Calculated properties

amorphous 3:1:1 indium-gallium-zinc oxide, Zn atom (bonded to 5 O at 1.92 to 2.35 Å), defect-free quenched configuration #2 / HSE06 on r2SCAN geometries (remark: such values missed their lab check; a learned potential made the glass) / ⁶⁷Zn NMR quadrupolar coupling parameter C_Q: -25.8 MHz